[HSE06 hybrid DFT] 3C-SiC, Va_{Si}-N_{C} associate, 3C polytype, charge 0, spin 3/2, about C3v symmetry, nucleus: C with 4 Si at 1.88 to 1.90 Å, 2.91 Å from the atom with the most spin, mean of 6 alike (remark: a state with opposed spins is lower; not HSE06's ground state): principal ¹³C hyperfine value (smallest in size) = 4.57 MHz, principal ¹³C hyperfine value (middle in size) = 4.62 MHz, principal ¹³C hyperfine value (largest in size) = 9.13 MHz, core-polarization part of the isotropic ¹³C hyperfine coupling = -1.44 MHz